Calculated properties

We ran r2SCAN on the (110) surface of CuAg5 (P4/mmm) and found that its surface energy σ is 1.06 J/m².